Simulation summary

ordered Rb0.5Cs0.5PbAs (C2/m, monoclinic)
functional: SevenNet-l3i5 (machine-learned potential)
stiffness matrix element C44: 9.06 GPa
polycrystalline Poisson's ratio ν (Hill average): 0.302
longitudinal wave speed c_L in a polycrystal: 2.440 km s⁻¹
aggregate shear-wave velocity V_S: 1.299 km s⁻¹
θ_D from elastic constants: 128.9 K

Li2O2Sr (I41/amd, tetragonal)
functional: SevenNet-l3i5 (machine-learned potential)
stiffness matrix element C44: 38.72 GPa
polycrystalline Poisson's ratio ν (Hill average): 0.265
longitudinal wave speed c_L in a polycrystal: 6.031 km s⁻¹
aggregate shear-wave velocity V_S: 3.411 km s⁻¹
θ_D from elastic constants: 468.7 K

Ga5N4P (R3m, rhombohedral)
functional: PET-MAD-S 1.6 (machine-learned potential)
stiffness matrix element C44: 74.00 GPa
polycrystalline Poisson's ratio ν (Hill average): 0.278
theoretical Vickers hardness (H_v, empirical model): 12.06 GPa
longitudinal wave speed c_L in a polycrystal: 6.790 km s⁻¹
aggregate shear-wave velocity V_S: 3.766 km s⁻¹
θ_D from elastic constants: 533.3 K

Ge8Si3Sn (P3m1, trigonal)
functional: GGA-PBEsol
stiffness matrix element C44: 37.40 GPa
polycrystalline Poisson's ratio ν (Hill average): 0.235
theoretical Vickers hardness (H_v, empirical model): 6.714 GPa
longitudinal wave speed c_L in a polycrystal: 5.212 km s⁻¹
aggregate shear-wave velocity V_S: 3.066 km s⁻¹
θ_D from elastic constants: 356.1 K

Fe3GaZn2 (P6/mmm)
functional: MACE-MPA-0 (machine-learned potential)
remark: not the ground state
stiffness matrix element C44: 42.67 GPa
Γ-point frequency of the computational cell's topmost phonon branch: 268.5 cm^-1
polycrystalline Poisson's ratio ν (Hill average): 0.307

GeInNi (F-43m, cubic)
functional: GGA-PBEsol
stiffness matrix element C44: 28.97 GPa
direction-averaged Drude plasma frequency: 6.731 eV
⟨ρλ⟩ (orientational average): 10.50 10⁻¹⁶ Ω m²
polycrystalline Poisson's ratio ν (Hill average): 0.353
longitudinal wave speed c_L in a polycrystal: 4.329 km s⁻¹
aggregate shear-wave velocity V_S: 2.063 km s⁻¹

H2HfTe (R3m, rhombohedral)
functional: GGA-PBEsol
stiffness matrix element C44: 46.51 GPa
polycrystalline Poisson's ratio ν (Hill average): 0.228
longitudinal wave speed c_L in a polycrystal: 4.447 km s⁻¹
aggregate shear-wave velocity V_S: 2.640 km s⁻¹
θ_D from elastic constants: 367.2 K

CaF6NaSc (P3, trigonal)
functional: SevenNet-0 (machine-learned potential)
stiffness matrix element C44: 45.65 GPa
polycrystalline Poisson's ratio ν (Hill average): 0.287
longitudinal wave speed c_L in a polycrystal: 6.425 km s⁻¹
aggregate shear-wave velocity V_S: 3.514 km s⁻¹
θ_D from elastic constants: 513.7 K

CaSiZn (P4/nmm, tetragonal)
functional: PET-OMAD-S (machine-learned potential)
stiffness matrix element C44: 39.64 GPa
polycrystalline Poisson's ratio ν (Hill average): 0.235
longitudinal wave speed c_L in a polycrystal: 5.388 km s⁻¹
aggregate shear-wave velocity V_S: 3.172 km s⁻¹
θ_D from elastic constants: 387.0 K

BaMgTe2 (R3m, rhombohedral)
functional: MACE-MPA-0 (machine-learned potential)
stiffness matrix element C44: 18.77 GPa
polycrystalline Poisson's ratio ν (Hill average): 0.298
longitudinal wave speed c_L in a polycrystal: 3.509 km s⁻¹
aggregate shear-wave velocity V_S: 1.883 km s⁻¹
θ_D from elastic constants: 192.0 K

EuMg6In2 (P4/mmm)
functional: GGA-PBEsol
stiffness matrix element C44: 26.40 GPa
largest atomic spin magnetic moment: 6.869 μB
polycrystalline Poisson's ratio ν (Hill average): 0.294
longitudinal wave speed c_L in a polycrystal: 4.015 km s⁻¹
aggregate shear-wave velocity V_S: 2.168 km s⁻¹
θ_D from elastic constants: 247.5 K

AlLiS2 (R-3m, rhombohedral)
functional: PET-MAD-S 1.6 (machine-learned potential)
stiffness matrix element C44: 33.92 GPa
polycrystalline Poisson's ratio ν (Hill average): 0.207
longitudinal wave speed c_L in a polycrystal: 7.141 km s⁻¹
aggregate shear-wave velocity V_S: 4.339 km s⁻¹
θ_D from elastic constants: 566.9 K